Q: What does r²SCAN give for TaZrLuO6 (Pmn21, no. 31)?
A: The cell volume per atom is 11.6 Å3/atom.

Task: estimate the r²SCAN+rVV10 result for Co2NiO3 (P-3m1, no. 164).
Answer: cell volume per atom 9.2 Å3/atom

Q: What does r²SCAN+rVV10 give for InRbTe3 (P21/c, no. 14)?
A: The cell volume per atom is 40.5 Å3/atom.

Task: estimate the r²SCANh result for PtLi2H4 (I4/mmm, no. 139).
Answer: cell volume per atom 9.4 Å3/atom